First-principles data

Task: estimate the HSE06 result for a statistically disordered mixed crystal of Zn₀.₁₀₄Mg₀.₈₉₆Se (space group P6₃mc).
Answer: calculated band gap with spin-orbit coupling 3.43 eV and calculated gap bowing 0.34 eV

Q: What does HSE06 give for a statistically disordered mixed crystal of Zr₀.₈₇₅Hf₀.₁₂₅SiO₄ (space group I4₁/amd)?
A: The calculated band gap with spin-orbit coupling is 6.48 eV, the calculated least direct gap is 6.74 eV and the calculated gap bowing is 0.59 eV.

Task: estimate the HSE06 result for a random alloy of Mg0.111Zn0.889Se (space group F-43m).
Answer: calculated band gap with spin-orbit coupling 2.46 eV and calculated gap bowing 0.30 eV

Task: estimate the HSE06 result for a random alloy of CdSe0.486S0.514 (space group F-43m).
Answer: calculated band gap with spin-orbit coupling 1.72 eV and calculated gap bowing 0.19 eV

Task: estimate the r²SCAN result for Zr6ZnBi2 (space group P-62m).
Answer: calculated band gap with spin-orbit coupling 0.00 eV

Q: What does HSE06 give for a statistically disordered mixed crystal of Sb₁.₅Ta₀.₅O₅ (space group C2/c)?
A: The calculated band gap with spin-orbit coupling is 3.03 eV, the calculated least direct gap is 3.08 eV, the calculated gap bowing is -0.02 eV and the bowing with spin-orbit coupling is -0.07 eV.

Q: What does HSE06 give for a random alloy of La1.5Lu0.5O3 (space group Ia-3)?
A: The calculated band gap with spin-orbit coupling is 4.76 eV.

Q: What does r²SCAN give for La₆Ir₂O (lanthanum iridium oxide) (space group P2₁/c)?
A: The calculated band gap with spin-orbit coupling is 0.00 eV.